First-principles data

orthorhombic BaDy2S4 in Pnma; HSE06 hybrid DFT (remark: without LO-TO splitting); highest zone-center phonon frequency 327 cm⁻¹
rhombohedral AlCdSbTe in R3m; r2SCAN meta-GGA (remark: without LO-TO splitting); highest zone-center phonon frequency 300 cm⁻¹